{"formula": "AgScSe₂", "sg": "P-3m1, no. 164", "xc": "GW (G0W0 from r²SCAN)", "calculated E_g^dir [eV]": 2.38, "Z factor at the valence band edge": 0.77, "quasiparticle weight at the conduction band minimum": 0.74, "calculated band gap with SOC [eV]": 1.61, "calculated E_g^dir (with SOC) [eV]": 2.36}